Formula, Space group, Functional, Specific heat at constant volume at 298 K [J/g·K]
Mg2PSe, R3m, r2SCAN, 0.576
molybdenum(IV) oxide, Fm-3m, r2SCAN+U, 0.411
francium nickel aluminum fluoride FrNiAlF6, Imma, r2SCAN+U, 0.435
Gd2S3-type yttrium(III) oxide, -, r2SCAN, 0.450
monoclinic gallium sesquisulfide, Cc, r2SCAN, 0.469
NH4In(C2O4)2·2H2O, P6_222, r2SCAN+rVV10, 0.884
yttrium scandium oxide Y3ScO6, Ia-3, r2SCAN, 0.487
Ag2 Ga2 S3 Se1, C2, r2SCAN, 0.347
monoclinic lead orthophosphate, C2/c, r2SCAN+rVV10, 0.289
Fe1 Mg1 O4 Si1, Pnma, r2SCAN+U, 0.707
Ag2BeSnSe4, I-4, r2SCAN+rVV10, 0.280
titanium manganese iridium germanide TiMnIrGe, F-43m, r2SCAN, 0.247
palladium(II) selenite, C2/m, r2SCAN+rVV10, 0.403
yttrium indium sulfide YIn3S6, P2_1/m, r2SCAN, 0.368
zinc palladium fluoride ZnPdF6, R-3, r2SCAN, 0.571
As1 Mg2 Mn1 O6, P1, r2SCAN+U, 0.654
MnP2O6, C2/c, r2SCAN+U, 0.670
Ag2 Cd1 P2 S6, C2/c, r2SCAN+rVV10, 0.411
thallium samarium telluride TlSmTe2, R-3m, r2SCAN+rVV10, 0.161
Mg2GeO4, Pnma, r2SCAN, 0.680
MoOCl3, P21/c, r2SCAN+U+rVV10, 0.496
lanthanum scandium chromium sulfide La2ScCrS6, P2_1/c, r2SCAN, 0.402
strontium palladium fluoride Sr2PdF6, Cmce, r2SCAN, 0.500
zinc indium selenide, P-42m, r2SCAN+rVV10, 0.273